Computed values

[TASK] Bi3S3O2 (I4/mmm), +2.4% biaxial strain in the (001) plane, other dimensions held: calculated smallest direct gap = 1.024 eV
[HISS] Y2Mn2CoCuGe4 (C222) (remark: doubtful): spin polarisation near the Fermi level = -25.13 %